First-principles data

r2SCAN + T-matrix and Boltzmann transport predicts that zinc-site manganese in zincite (ZnO) (defect charge +1, spin moment 4 μ<sub>B</sub>, concentration 1·10²⁰ cm⁻³, neglecting scattering by free electrons and holes) (remark: this method missed its lab check on dopants that give free carriers; leaves out scattering by the defect's spin or reorientation) has a mean phonon-defect scattering rate from the mass change alone (1.5 THz) of 0.024 ns⁻¹, a mean phonon-defect scattering rate from the mass change alone (2 THz) of 0.086 ns⁻¹, a mean phonon-defect scattering rate from the mass change alone (3 THz) of 1.2 ns⁻¹ and a mean phonon-defect scattering rate from the mass change alone (4 THz) of 2.2 ns⁻¹.

HSE06 (partly with r2SCAN force constants) + T-matrix and Boltzmann transport gives gallium-site rhodium in monoclinic Ga<sub>2</sub>O<sub>3</sub> (octahedral Ga position, charge q = 0, defect density 1e20 cm⁻³) (remark: the same calculation in r2SCAN missed its lab check) a mean phonon-defect scattering rate from the mass change alone (1.5 THz) of 0.11 ns⁻¹, a mean phonon-defect scattering rate from the mass change alone (2 THz) of 0.46 ns⁻¹, a mean phonon-defect scattering rate from the mass change alone (3 THz) of 3.9 ns⁻¹, a mean phonon-defect scattering rate from the mass change alone (4 THz) of 17 ns⁻¹ and a mean phonon-defect scattering rate from the mass change alone (6 THz) of 10 ns⁻¹.

HSE06 (partly with r2SCAN force constants) + T-matrix and Boltzmann transport predicts that carbon-site tungsten in 4H-SiC in P6<sub>3</sub>mc (4H, W on the C(h) site, off-center (interstitial–vacancy-like), q = +3, 1 unpaired electron, 1×10²⁰ cm⁻³, no free-carrier scattering) (remark: the same calculation in r2SCAN missed its lab check on dopants that give free carriers; leaves out scattering by the defect's spin or reorientation; from a small supercell, whose images affect the defect strongly) has a mean phonon-defect scattering rate from the mass change alone (2 THz) of 4.3 ns⁻¹, a mean phonon-defect scattering rate from the mass change alone (3 THz) of 52 ns⁻¹, a mean phonon-defect scattering rate from the mass change alone (4 THz) of 690 ns⁻¹, a mean phonon-defect scattering rate from the mass change alone (6 THz) of 140 ns⁻¹, a mean phonon-defect scattering rate from the mass change alone (8 THz) of 64 ns⁻¹ and a mean phonon-defect scattering rate from the mass change alone (12 THz) of 79 ns⁻¹.

PBEsol (partly with r2SCAN force constants) + T-matrix and Boltzmann transport predicts that aluminum-site palladium in w-AlN (charge state -3, free-carrier scattering neglected, defect concentration 1 × 10²⁰ cm⁻³) (remark: the same calculation in r2SCAN missed its lab check on dopants that give free carriers; from a small supercell, whose images affect the defect strongly; rough, as an atom is too loosely held to be harmonic) has a mean phonon-defect scattering rate from the mass change alone (2 THz) of 1.6 ns⁻¹, a mean phonon-defect scattering rate from the mass change alone (3 THz) of 14 ns⁻¹, a mean phonon-defect scattering rate from the mass change alone (4 THz) of 120 ns⁻¹, a mean phonon-defect scattering rate from the mass change alone (6 THz) of 120 ns⁻¹, a mean phonon-defect scattering rate from the mass change alone (8 THz) of 65 ns⁻¹ and a mean phonon-defect scattering rate from the mass change alone (12 THz) of 62 ns⁻¹.

HSE06 (partly with r2SCAN force constants) + T-matrix and Boltzmann transport gives indium-site nickel in cubic In<sub>2</sub>O<sub>3</sub> (In(S<sub>6</sub>) site, -1 charge state, 2 unpaired electrons, without free-carrier scattering, defect density 1×10^20 cm^-3) (remark: the same calculation in r2SCAN missed its lab check on dopants that give free carriers; leaves out scattering by the defect's spin or reorientation) a mean phonon-defect scattering rate from the mass change alone (0.5 THz) of 0.0035 ns⁻¹, a mean phonon-defect scattering rate from the mass change alone (1 THz) of 0.053 ns⁻¹, a mean phonon-defect scattering rate from the mass change alone (1.5 THz) of 0.27 ns⁻¹, a mean phonon-defect scattering rate from the mass change alone (2 THz) of 0.90 ns⁻¹, a mean phonon-defect scattering rate from the mass change alone (3 THz) of 9.0 ns⁻¹ and a mean phonon-defect scattering rate from the mass change alone (4 THz) of 22 ns⁻¹.

PBEsol (partly with r2SCAN force constants) + T-matrix and Boltzmann transport predicts that antimony-site oxygen in zinc-blende AlSb (1E20 defects/cm3 of charge +1, O relaxes away from the ideal site, phonon scattering by carriers not included) (remark: the same calculation in r2SCAN missed its lab check on dopants that give free carriers) has a mean phonon-defect scattering rate from the mass change alone (0.5 THz) of 0.059 ns⁻¹, a mean phonon-defect scattering rate from the mass change alone (1 THz) of 0.96 ns⁻¹, a mean phonon-defect scattering rate from the mass change alone (1.5 THz) of 7.8 ns⁻¹, a mean phonon-defect scattering rate from the mass change alone (2 THz) of 32 ns⁻¹ and a mean phonon-defect scattering rate from the mass change alone (3 THz) of 130 ns⁻¹.

r2SCAN + T-matrix and Boltzmann transport gives a gadolinium substitutional in cubic C in Fd-3m (1 × 10²⁰ cm⁻³ neutral defects, each with 1 unpaired spin) (remark: this method missed its lab check; leaves out scattering by the defect's spin or reorientation; the force constants are rough; its structure depends on the supercell's size) a mean phonon-defect scattering rate from the mass change alone (4 THz) of 15 ns⁻¹, a mean phonon-defect scattering rate from the mass change alone (6 THz) of 690 ns⁻¹, a mean phonon-defect scattering rate from the mass change alone (8 THz) of 390 ns⁻¹, a mean phonon-defect scattering rate from the mass change alone (12 THz) of 83 ns⁻¹, a mean phonon-defect scattering rate from the mass change alone (16 THz) of 56 ns⁻¹ and a mean phonon-defect scattering rate from the mass change alone (24 THz) of 76 ns⁻¹.

PBEsol (partly with r2SCAN force constants) + T-matrix and Boltzmann transport predicts that indium-site cadmium in ZB InAs (charge state -1, free-carrier scattering neglected, defect concentration 1 × 10²⁰ cm⁻³) (remark: the same calculation in r2SCAN missed its lab check on dopants that give free carriers; the host's gap nearly or wholly closes in this functional) has a mean phonon-defect scattering rate from the mass change alone (0.5 THz) of 3.5e-05 ns⁻¹, a mean phonon-defect scattering rate from the mass change alone (1 THz) of 0.0013 ns⁻¹, a mean phonon-defect scattering rate from the mass change alone (1.5 THz) of 0.029 ns⁻¹ and a mean phonon-defect scattering rate from the mass change alone (2 THz) of 0.024 ns⁻¹.